DFT results

CrB-type scandium monosilicide, (001) top surface, current in that plane and perpendicular to [100], single crystal with fully diffuse surfaces by r2SCAN + a Boltzmann size-effect model (remark: not checked against measurements; its bulk resistivity comes from a calculation that missed its lab check) → thin-film resistivity at 295 K and 5 nm thickness 90.5 μΩ cm, thin-film resistivity at 295 K and 10 nm thickness 59.5 μΩ cm, thin-film resistivity at 295 K and 20 nm thickness 43.5 μΩ cm
the gas-phase dissociative ionization e⁻ + GeHEt → GeH⁺ + C2H5 + 2 e⁻ by ωB97M-V//ωB97X-D3(BJ) (remark: not checked against measurements) → Eth (thermochemical, 0 K) 10.20 eV
thermal ALD of NiSi2 on Si-terminated NiSi2(111) from Ni(acac)2, then SiH3CH3, doses: 10 Pa for 2 s then 100 Pa for 10 s, with 5 s purges, acac: acetylacetonate by a mean-field microkinetic model on optB88-vdW//rev-vdW-DF2 (worse than guessing on published processes) (remark: this model missed its lab check; the model has no sink for the precursor's carbon, so any that stays limits growth; saturation is unsure, as dense layers rebuild the surface; no growth of NiSi2, with solid SiO2 favoured; that may be false, as this functional puts deposition too far uphill) → net per-cycle Ni growth at 200 °C 0.00 atoms/nm², net per-cycle Si growth at 200 °C 0.00 atoms/nm², net per-cycle Ni growth at 400 °C 0.00 atoms/nm², net per-cycle Si growth at 400 °C 0.00 atoms/nm²
the gas-phase dissociative electron attachment e⁻ + SiHBr → SiH⁻ + Br by r2SCAN-D4//ωB97X-D3(BJ) (remark: not checked against measurements) → Eth (thermochemical, 0 K) 2.32 eV
clean α-Al₂O₃(0001) surface, band of the C-H stretch of CH3 bonded to N (the 3rd highest in wavenumber of 3 such; 2 modes per cell) at the reacting site after the step SiMe3(NMe2) → SiMe3* + NMe2*, 1.4 nm² cell by DFT-PBEsol (remark: not checked against measurements; the product may have lower forms) → IR band intensity per simulation cell (electric field along the surface normal) 9.5 km/mol
gaseous AlMe(NMe3), name: methyl(trimethylamine)aluminium by ωB97X-D3(BJ) → distance from the aluminum centre to a ligand carbon atom 2.015 Å, Al–N distance 2.244 Å, C-Al-N bond angle 93 deg
missing O atom with 2 H atoms added, near the boundary of amorphous HfO₂ on amorphous In₂O₃, 0.6 Å into the amorphous In2O3 from interface 1 by hybrid DFT (HSE06) (remark: one site in one model; a metastable level; the glass itself may hold the carrier; the passivant doesn't stay bonded at the defect; this method missed its lab check) → (+3/+2) charge transition level above the a-In₂O₃ VBM 1.25 eV
substitutional Ge on the N site (Ge_N) in freestanding monolayer h-BN by hybrid DFT (HSE06) (remark: depends on the cell's size; not checked against measurements) → formation energy when neutral (from diamond-structure Ge and N2 gas) 7.95 eV
the gas-phase ion-pair formation e⁻ + C6F14 → CF3CF2CFCF2CF2CF3⁺ (rearranged) + F⁻ + e⁻, parent molecule: perfluorohexane by ωB97M-V//ωB97X-D3(BJ) (remark: not checked against measurements) → Eth (thermochemical, 0 K) 10.72 eV
the aqueous cleavage of the Si-Ge bond of Si(SiH3)2(OH)-GeH3 (a cluster model of SiGe) by water, 3 further explicit waters, in pure water, direct path with no adduct by ωB97M-V/SMD//B3LYP-D4 (remark: this method missed its lab check; ωB97M-V's barriers for Ge and SiGe are far above those from measured etch rates) → gas-phase electronic contribution to the activation free energy at 25 °C 67.4 kJ mol⁻¹, continuum solvation component of the Gibbs free energy barrier at 25 °C -36.1 kJ mol⁻¹, zero-point energy contribution to the Gibbs free energy of activation at 25 °C 0.8 kJ mol⁻¹, thermal enthalpy part of the Gibbs energy barrier at 25 °C -0.5 kJ mol⁻¹, -TΔS term in the Gibbs free energy barrier at 25 °C 43.2 kJ mol⁻¹
gaseous CH3CF2CF2 by ωB97M-V//ωB97X-D3(BJ) (remark: not checked against measurements) → adiabatic ionization energy 8.44 eV
amorphous In-Ga-Zn-O (In:Ga:Zn = 1:1:4), O atom (bonded to 4 Zn; 3.34 Å from the defect) at interstitial H (charge -1; as a hydroxyl; nearest metals Zn at 2.2 Å, Zn at 2.4 Å, Zn at 2.4 Å, Ga at 2.6 Å and In at 2.9 Å) by DFT (r2SCAN) (remark: not checked against measurements; a learned potential made the glass; it may ionize in a larger cell; metals trap two of the electrons, and in HSE06 such forms are almost never as stable as charge +1; without the cell's charged background, about 0.2 eV higher per unit of positive charge; with the core hole its sign may differ) → initial-state chemical shift of the O 1s binding energy from its mean in the defect-free film -0.50 eV, initial-state ΔBE(O 1s) vs. the same atom without the defect -0.20 eV
SiOCH model surface of methylated a-SiO₂ (2.8 Si-CH₃/nm², 1.4 OH/nm²), reaction Ru(tmm)(CO)3 → Ru(tmm)(CO)2* + CO (Ru(tmm)(CO)3 = tricarbonyl(trimethylenemethane)ruthenium) at a full inhibitor layer of butanoic acid (bound by nPrCOOH + OH* → C4H7O2* + H2O; 0.7 per nm²), 1.45 nm² cell by optB88-vdW//r2SCAN+rVV10 (remark: not checked against measurements; an unconfirmed saddle; one patch of a glass that a learned potential made; the slab may have a lower form) → ΔETS (vs. separated reactants) 0.94 eV, activation barrier relative to the adsorbed state 1.67 eV, ΔETS = ETS(with inhibitor) − ETS(without inhibitor), best site on each surface -0.01 eV
Ta(NMe2)5 adsorbed on Si(100)-(2×1), with one F on each dimer atom, coverage 0.85 per nm², reacted: split into TaC8H24N4F (with F from the surface, unbound) and C2H6N (on Si), 1 Ta-N bond opened by RPBE-D3//r2SCAN+rVV10 (remark: not checked against measurements; other products may be lower) → E_ads for reactive adsorption from the gas phase (negative if exothermic) -1.28 eV
monoclinic hafnium oxide [P2₁/c, No. 14], interstitial Ti, in its lowest form at each charge by DD-r2SCAN (remark: the spin is unsure; not checked against measurements) → relaxation volume in charge state +2 with the Fermi level at the valence band maximum 5.9 Å³, relaxation volume ΔV_rel of the +2 charge state, Fermi energy at the conduction band edge 8.4 Å³, linear strain dependence of the formation energy under in-plane biaxial tension on (001), defect charge +2, Fermi level pinned at the valence band edge -114 meV/%, strain derivative of the defect formation energy under uniaxial tension along [100], charge state +2, Fermi level at the VBM 59 meV/%
β-silicon nitride, substitutional Ge impurity at the N site, charge 0, spin 1/2, on the N site with 3 Si at a mean 1.73 Å, about C3h symmetry, nucleus: N with 3 Si at 1.73 Å, 5.77 Å from the atom with the most spin, mean of 2 alike by r2SCAN on HSE06 geometries (remark: this charge is never the stable one) → ¹⁴N nuclear quadrupole coupling constant -2.29 MHz, spin density integrated over the atom's Voronoi cell 0.005 electrons
regular Si-Si bonding site near the interface of Si(001) with SiO₂, 0.2 Å into the amorphous SiO2 from interface 2, total charge 0, reaction: Si-Si + HCl → Si-Cl + H-Si by hybrid DFT (HSE06) (remark: one path at one site in one model; an end point may not be fully relaxed; more than one step, with one saddle converged; the path dips below its end; not checked against measurements) → reverse reaction barrier 0.89 eV
coherent Rh(111)/Ru(0001) interface doped with Mn, substituting for Rh 3.3 Å from the interface plane, one solute atom per 0.75 nm², matched at 1:1 surface cells, rotated by 0°, Ru strained by -0.6% and -0.6% by DFT (r2SCAN) (remark: not checked against measurements; an idealized interface, with no sites tried inside the Ru) → dopant or impurity segregation energy, bulk Rh substitutional site as zero (negative if trapped) 0.02 eV
amorphous In-Ga-Zn-O (In:Ga:Zn = 5:1:6), In atom (bonded to 6 O; to 5 O without the defect; 2.59 Å from the defect) at an O vacancy (charge +2; the missing O was bonded to 2 In and 2 Zn; nearest metals Zn at 2.3 Å, In at 2.4 Å, Zn at 2.5 Å, In at 2.6 Å and Zn at 3.0 Å) by DFT (r2SCAN) (remark: not checked against measurements; a learned potential made the glass; without the cell's charged background, about 0.2 eV higher per unit of positive charge; with the core hole its sign may differ) → initial-state chemical shift of the In 1s binding energy from its mean in the defect-free film 0.58 eV, initial-state ΔBE(In 1s) vs. the same atom without the defect 0.39 eV
dissociation of gas-phase PH₂Br⁺ into PH₂⁺ and Br by ωB97M-V//ωB97X-D3(BJ) (remark: not checked against measurements) → dissociation energy (T = 0 K) 2.85 eV
Cu(P(CH3)3)(acac) adsorbed on Cu(111), acac: acetylacetonate by RPBE//rev-vdW-DF2 (remark: the same calculation in rev-vdW-DF2 missed its lab check) → adsorption energy E_ads (negative = bound) 0.26 eV, formation energy referenced to solid Cu and gas-phase CH₄, H₂O, PH₃ and H₂ 8.37 eV
adsorbed CH₃N(C)CHCN(C)CH₃ on Co(0001) by rev-vdW-DF2 → total net Bader charge summed over the adsorbate atoms -0.95 e, ΔΦ_ads at an area of 0.85 nm² per adsorbate -1.70 eV, wavenumber of the stiffest harmonic adsorbate mode 3084 cm^-1
aqueous W-O scission with OH⁻ as the etching species (WO₂(OH)-OWO₂OH cluster for WO₃), 2 further explicit waters, etchant at 1 mol/L, hydrolysis by r2SCAN-D4/SMD//B3LYP-D4 (remark: this method missed its lab check; includes the metal's uptake of water; the metal may hold too few waters; forms with a further bridge, which can be much lower, were left out) → ΔGRC relative to isolated reactants (T = 25 °C) -118.5 kJ mol⁻¹, free energy barrier to W–O bond breaking measured from the isolated reactants at 25 °C -99.4 kJ mol⁻¹, free energy of the product complex with respect to the isolated reactants at 25 °C -108.6 kJ mol⁻¹
solid C8H12O8Si (SMILES CC(=O)O[Si](OC(C)=O)(OC(C)=O)OC(C)=O), molecular crystal, space group P-421c, 2 formula units per primitive cell by r2SCAN+rVV10//rev-vdW-DF2 (remark: the same calculation in rev-vdW-DF2 missed its lab check on differences between like compounds; melting and decomposition are ignored) → decimal logarithm of the saturated vapour pressure in Pa at 25 °C -4.4, decimal logarithm of the saturated vapour pressure in Pa at 75 °C -1.1, decimal logarithm of the saturated vapour pressure in Pa at 125 °C 1.3, decimal logarithm of the saturated vapour pressure in Pa at 175 °C 3.3, temperature giving 1 Torr saturation vapor pressure over the solid 417 K
copper diffusion along the (11-24)[1-100] symmetric tilt grain boundary in hexagonal close-packed ruthenium by DFT-PBEsol (remark: the same calculation in r2SCAN missed its lab check) → total activation energy for diffusion along [1-100] 2.77 eV, total activation energy for diffusion along [22-4-3] 2.42 eV, minimum activation energy over directions, referenced to bulk diffusion -2.60 eV, activation energy in the easiest direction minus the bulk value, plus the segregation energy -3.18 eV
Ag adatom on suspended single-layer 1H-MoS₂ with a single Re_Mo substitution by rev-vdW-DF2 on r2SCAN+rVV10 geometries (remark: not checked against measurements) → Eb for penetration through the sheet, from the landing site 5.43 eV
CF on clean Rh(111), coverage 1.01 per nm², intact by RPBE (remark: the same calculation in r2SCAN+rVV10 missed its lab check) → adsorption energy (negative if bound) -4.80 eV
gas-phase dissociative electron attachment e⁻ + tBuCl → tBu⁻ + Cl, parent molecule: tert-butyl chloride by B2GP-PLYP-D3(BJ)//ωB97X-D3(BJ) (remark: not checked against measurements) → Eth (thermochemical, 0 K) 3.65 eV
bare (110) face of tungsten, WCl5 adsorbed on a full inhibitor layer of acetylacetone (enol) (bound by Hacac → C5H7O2* + ½ H2; 2.7 per nm²), less one molecule per cell,, 1.48 nm² cell by optB88-vdW//r2SCAN+rVV10 (remark: not checked against measurements) → molecular adsorption energy (negative if bound) -5.55 eV
the gas-phase ion-pair formation e⁻ + As(iPr)Cl2 → As(iPr)Cl⁺ + Cl⁻ + e⁻ by PBE0-D3(BJ)//ωB97X-D3(BJ) (remark: not checked against measurements) → Eth (thermochemical, 0 K) 7.69 eV
wurtzite AlN [P63mc], C on N's site, charge 0, spin 1/2, about Cs symmetry, nucleus: Al with 3 N at 1.89 Å and 1 C at 1.93 Å, 1.93 Å from the atom with the most spin by PBEsol on HSE06 geometries → ²⁷Al nuclear quadrupole coupling constant (NQCC) -5.18 MHz, spin density integrated over the atom's Voronoi cell 0.005 electrons
rhodium aluminide (RhAl) [Pm-3m, No. 221], Al vacancy by r2SCAN + dilute-defect thermodynamics with r2SCAN vibrations (remark: this method missed its lab check on diffusion in compounds) → log10 of the equilibrium defect concentration per lattice site at 400 °C in the stoichiometric crystal -7.7, lg cd at thermal equilibrium, 400 °C, +0.2 at.% Al off stoichiometry, cd per lattice site -13.1, lg cd at thermal equilibrium, 400 °C, +0.2 at.% Rh off stoichiometry, cd per lattice site -2.4